Calculated properties

Task: estimate the hybrid DFT (HSE06) result for CsTa3O8 (cesium tantalum oxide) [Cmcm].
Answer: calculated band gap 4.8 eV

Task: estimate the r2SCANh result for VO (vanadium oxide) [P63/mmc].
Answer: net moment 0.0 μB/atom

Task: estimate the DFT (r2SCAN) result for Bi1 H1 La3 O3 Sb1 Th1 [Pmm2].
Answer: energy of formation -2.5 eV/atom

Task: estimate the ensemble Monte Carlo (on r2SCAN's valleys corrected by HSE06, with an input set by hand) result for As1 Ca2 Se2 Y1 [Immm] (bands: hse06, direction: fastest, kelvin: 300, field: 100, length: 50, height: 1.1) (remark: with an input chosen by hand).
Answer: maximum drift velocity of electrons 1.12 10⁷ cm/s, field at which electrons reach 90% of their maximum velocity 91 kV/cm, drift velocity of electrons at 100 kV/cm 1.06 10⁷ cm/s, mean energy of electrons at 100 kV/cm 0.154 eV, mean velocity of electrons over their first 50 nm at 100 kV/cm 1.02 10⁷ cm/s and electron mobility along the field by Monte Carlo 140 cm²/(V s)